- In on As's site near the interface of HfO2 on In-terminated InAs(001), 8.2 Å into the InAs from interface 1, the upper cation-terminated (001) face of InAs against HfO2, at a site bonded to 4 In: DFT-HSE06 (remark: one site in one model; this method missed its lab check) isotropic In-115 hyperfine coupling constant of the atom with the largest spin density, charge state -1 -83.6 MHz